DFT results

crystal	symmetry	case	method	remark	electron affinity χ [eV]
Al2PAs	R3m	(11-20) surface, 9.9 Å film	HSEsol	-	4.5
orthorhombic Al₃P₂As	Pmn2₁	(100) surface, 9.9 Å film	RPBE	-	4.5
perovskite LuCrO₃	-	(100) surface, 8.2 Å film	PBEsol	not the ground state	3.6
rhombohedral TlAlSSe	R3m	(112̄0) surface, 3.7 Å film	PBE	-	4.0
pyrite-type OsS₂	Pa3̄	(001) surface, 5.6 Å film	PBEsol	-	4.3
monoclinic Pb₃Se₂Te	C2/m	(010) surface, 20.2 Å film	WC	-	4.3
B4P3N	-	sheet	LDA	-	4.1
orthorhombic InGa₂PAs₂	Imm2	(100) surface, 8.1 Å film	HSE06@PBE	-	3.7
tetragonal Ga₂AlAs₂Sb	I4̄m2	(100) surface, 6.3 Å film	vdW-DF-cx	-	4.7
orthorhombic ordered Sn₀.₅Ge₀.₅Se	Pmc2₁	two-dimensional (2D) nanosheet, 2 layers	rev-vdW-DF2	doubtful	4.2
monoclinic ordered InSe₀.₇₅S₀.₂₅	Pm	two-dimensional (2D) nanosheet, 2 layers	PBE+D3(BJ)	doubtful	4.6
monoclinic Hf₃S₄Se₂	Cm	two-dimensional (2D) nanosheet, 2 layers	HSE06@PBE	-	4.8